Simulation summary

Ta3VS10 (P4mm)
functional: PET-OMat-S (machine-learned potential)
formation energy: -0.44 eV per atom